Crystal & Space group & Functional & Result \\
\hline
triclinic LaTiO$_2$N & P1, triclinic & r2SCAN shifted to the HSE06 gap & refractive index at long wavelengths 2.66; electronic permittivity 7.07; refractive index at 589 nm 3.08; birefringence at long wavelengths 0.160; birefringence at 589 nm 0.376; onset of direct absorption at 1 per μm 2.07 eV \\
tetragonal LiCd$_2$GaS$_4$ & I-42m, tetragonal & r2SCAN shifted to the HSE06 gap & refractive index at long wavelengths 2.21; electronic permittivity 4.90; refractive index at 589 nm 2.32; birefringence at long wavelengths 0.017; birefringence at 589 nm 0.022; Abbe number 15 \\